Formula	Symmetry	Case	Functional	Calculated band gap [eV]
orthorhombic BaCl2	Pnma	(010) surface, 9.4 Å film	PBE	5.06